Ga2 S1 Se1 in P3m1, Ga_Se⁰ (site 4 of 4), 48 atoms per supercell
functional: PBE+D3(BJ)
remark: doubtful
total magnetic moment per cell: 0.122 μ_B
largest single-site spin moment (m_max): 0.014 μ_B